DFT results

Compound  Space group  System  Functional  Remark  Result
CdZn4S2Se3  R3m  -  PBEsol  -  hole mass (harmonic mean over directions) 0.255 m_e
C7H6N2S8  C2  -  SevenNet-l3i5 (machine-learned potential)  doubtful: it includes the strain energy of another functional's geometry  energy of formation 0.14 eV/atom
C10H8Br2I2N2Pd  P-1  -  HISS+SOC  -  calculated smallest direct gap 3.165 eV; hole mass (harmonic mean over directions) 2.925 m_e
Co7Ni5  Pmm2  uniaxial strain ∥ [001]: +2%  HISS  -  calculated band gap 0.00 eV